DFT results

With r²SCAN+D3(BJ), we obtain for the (001) surface of Pd4Ag5 [I4/mmm] (4.0 Å film) a γ_surf of 1.7 J/m^2.
Calculations on a (0001) slab of hexagonal MoZn3 [P63/mmc, No. 194] (11.1 Å slab) with HSEsol (remark: doubtful: it includes the strain energy of another functional's geometry) yield a γ_surf of 2.1 J/m^2.
With DFT-PBEsol, we obtain for a (100) slab of tetragonal AgCu3 [P4/nmm, No. 129] (5.5 Å slab) a γ_surf of 1.6 J/m^2.
With DFT (LDA), we obtain for the (100) surface of AgIBr2 [C2/m] (14.7 Å film) (remark: doubtful: it includes the strain energy of another functional's geometry) a γ_surf of 0.2 J/m^2.